Calculations on the (001) face of RbTiSe2 (No. 15) (5.5 Å thick film) with GAM (remark: doubtful: it includes the strain energy of another functional's geometry) yield a surface formation energy of 0.52 J m-2. Calculations on the (10-10) face of Pd2NiAu (No. 166) (7.9 Å thick film) with r²SCAN yield a surface formation energy of 1.55 J m-2. Calculations on the (11-20) face of KLi2AcBi2 (No. 164) (9.8 Å thick film) with r2SCAN+SOC (remark: doubtful: it includes the strain energy of another functional's geometry) yield a surface formation energy of 0.57 J m-2. With GGA-PBEsol, we obtain for the (100) face of IrRhCo2 (No. 119) (5.4 Å thick film) a surface formation energy of 3.10 J m-2. Calculations on the (110) face of Fe2Co (No. 139) (7.9 Å thick film) with EAM (force field) yield a surface formation energy of 1.67 J m-2. With optB88-vdW, we obtain for the (10-10) face of Y6GaAs2 (No. 189) (20.3 Å thick film) (remark: doubtful: it includes the strain energy of another functional's geometry) a surface formation energy of 0.91 J m-2. With HISS+SOC, we obtain for the (10-10) face of SrTe (No. 194) (11.9 Å thick film) (remark: doubtful: it includes the strain energy of another functional's geometry) a surface formation energy of 0.48 J m-2. Calculations on the (10-10) face of Nb4W3Mo2 (No. 164) (7.8 Å thick film) with SevenNet-l3i5 (machine-learned potential) yield a surface formation energy of 3.00 J m-2. With optB88-vdW, we obtain for the (100) surface of Ag2CuInSe4 (I-42m) (10.7 Å film) (remark: doubtful: it includes the strain energy of another functional's geometry) a surface formation energy of 0.44 J m-2. Calculations on the (001) surface of Sr2TaN3 (C2/c) (12.5 Å film) with GGA-PBEsol yield a surface formation energy of 0.94 J m-2. With GGA-PBEsol, we obtain for the (010) face of Sc2IrCoGa4 (No. 38) (10.2 Å thick film) a surface formation energy of 1.78 J m-2. Calculations on the (10-11) face of RaAs2O6 (No. 162) (7.0 Å thick film) with GGA-PBEsol yield a surface formation energy of 0.41 J m-2. Calculations on the (11-20) surface of LaAuAsH (P3m1) (10.8 Å film) with HSE (remark: doubtful: it includes the strain energy of another functional's geometry) yield a surface formation energy of 0.70 J m-2. Calculations on the (010) face of Sr2GeO4 (No. 70) (13.0 Å thick film) with optB86b-vdW (remark: doubtful: it includes the strain energy of another functional's geometry) yield a surface formation energy of 1.17 J m-2. Calculations on the (001) face of CoPd2 (No. 71) (16.2 Å thick film) with PET-OMat-S (machine-learned potential) yield a surface formation energy of 1.67 J m-2. Calculations on the (100) face of IrPt8 (No. 139) (8.3 Å thick film) with vdW-DF-cx (remark: doubtful: it includes the strain energy of another functional's geometry) yield a surface formation energy of 2.53 J m-2. With GGA-PBEsol, we obtain for the (11-20) surface of Ga2AlBAs4 (R3m) (7.7 Å film) a surface formation energy of 0.58 J m-2. With PET-OMAD-S (machine-learned potential), we obtain for the (11-20) face of BaCuZn2 (No. 166) (4.3 Å thick film) a surface formation energy of 0.77 J m-2. Calculations on the (001) face of Mg8Rh2Au (No. 12) (18.5 Å thick film) with BEEF-vdW (remark: doubtful: it includes the strain energy of another functional's geometry) yield a surface formation energy of 1.37 J m-2. With OFR2, we obtain for the (100) face of SrRh2As2 (No. 14) (8.4 Å thick film) (remark: doubtful: it includes the strain energy of another functional's geometry) a surface formation energy of 0.89 J m-2. Calculations on the (100) surface of CsAuS (Cmcm) (10.4 Å film) with PET-OMAD-S (machine-learned potential) yield a surface formation energy of 0.14 J m-2. Calculations on the (110) face of RhGaSb (No. 216) (4.3 Å thick film) with r²SCAN yield a surface formation energy of 0.86 J m-2. Calculations on the (100) surface of RhCu5 (Cmmm) (3.7 Å film) with GGA-PBEsol yield a surface formation energy of 2.00 J m-2. With r²SCAN, we obtain for the (11-20) face of SrZnOTe (No. 186) (10.4 Å thick film) a surface formation energy of 0.49 J m-2. Calculations on the (010) face of LaCo2Zn5 (No. 71) (3.6 Å thick film) with SevenNet-l3i5 (machine-learned potential) yield a surface formation energy of 0.96 J m-2. With HSE, we obtain for the (010) face of RbCl2F (No. 8) (11.5 Å thick film) a surface formation energy of 0.10 J m-2. Calculations on the (110) face of MgPtPdGe (No. 216) (6.6 Å thick film) with HSE (remark: doubtful: it includes the strain energy of another functional's geometry) yield a surface formation energy of 0.88 J m-2. Calculations on the (110) face of Mn2GaGe (No. 107) (3.8 Å thick film) with HSE03 (remark: doubtful: it includes the strain energy of another functional's geometry) yield a surface formation energy of 0.94 J m-2. With r²SCAN, we obtain for the (100) face of PtSnTe (No. 29) (13.0 Å thick film) a surface formation energy of 0.86 J m-2. Calculations on the (100) surface of La3Bi2Te (Immm) (9.2 Å film) with DFT-LDA (remark: doubtful: it includes the strain energy of another functional's geometry) yield a surface formation energy of 0.99 J m-2. With GGA-PBEsol, we obtain for the (100) face of double perovskite Sr2FeReO6 (No. 87) (5.5 Å thick film) (remark: doubtful) a surface formation energy of 0.98 J m-2. With GGA-PBEsol, we obtain for the (001) face of Ti3VC3 (No. 63) (8.6 Å thick film) a surface formation energy of 1.91 J m-2.